Crystal & Symmetry & Case & Method & Remark & Energy relative to the P3m1 order with 38% unlike pairs [meV/atom] \\
\hline
MgZnSe$_{2}$ & P3m1 & P3m1 order with 25% unlike pairs & PBE+D3 & doubtful: it includes the strain energy of another functional's geometry & -1.897 \\